Fe7Ti5O18 (P1) by r²SCAN+U+rVV10 -> theoretical density 4.87 g cm⁻³, E_hull (compound itself excluded from the hull) 10 meV per atom